Simulation summary

formula	symmetry	system	functional	remark	result
Ca3Pt4Ga4	#121	Al_{Ga}, 1 in 12	PBEsol	-	density of states within about 0.4 eV of the Fermi energy 0.337 states/eV per atom
HfTiSe3Te	P21/m	Sb substituting for Ti, 1 in 4	r2SCAN	doubtful: the average over energy may be far from the value at the Fermi level itself, and can even change the other way	density of states within about 0.4 eV of the Fermi energy 0.201 states/eV per atom
Ti2Ir2In	P4/mbm	neutral In-on-Ti antisite, 30-atom cell	optB88-vdW	-	density of states within about 0.4 eV of the Fermi energy 0.626 states/eV per atom
TaMo6	R-3	-	HSE06	-	density of states within about 0.4 eV of the Fermi energy 0.412 states/eV per atom
Ca2Pd9Sb4	#164	Y_{Ca}, 16.7% Y	HSE06	-	density of states within about 0.4 eV of the Fermi energy 0.357 states/eV per atom
rock-salt gallium monotelluride	-	-	HISS	doubtful	density of states within about 0.4 eV of the Fermi energy 0.423 states/eV per atom
VPt2S4Te2	#2	neutral Vac_{Pt}, 36-atom cell	vdW-DF	-	density of states within about 0.4 eV of the Fermi energy 0.438 states/eV per atom; spin polarisation near the Fermi level 32.83 %; M_tot per cell 1.652 μ_B; maximum spin magnetic moment on a single atom 1.340 μ_B
TaTi5O12	#12	neutral V_{Ti} (site 1 of 3), 36-atom cell	GFN1-xTB (tight binding)	-	density of states within about 0.4 eV of the Fermi energy 0.830 states/eV per atom
Pb3PdO4	#139	-	r2SCAN	-	density of states within about 0.4 eV of the Fermi energy 0.041 states/eV per atom
Sc4Mn4Si3Ge	#6	-	PBEsol	-	density of states within about 0.4 eV of the Fermi energy 0.872 states/eV per atom; spin polarisation near the Fermi level -15.28 %; maximum spin magnetic moment on a single atom 1.794 μ_B; ΔE_mix vs. Pnma ScMnSi and Pnma ScMnGe 0.488 meV/atom
Hf2ZrNbN4	Pmm2	neutral Nb-on-Hf antisite (site 2 of 2), 32-atom cell	TASK	-	density of states within about 0.4 eV of the Fermi energy 0.293 states/eV per atom
La8Sn5Te	#82	-	HISS	-	density of states within about 0.4 eV of the Fermi energy 0.643 states/eV per atom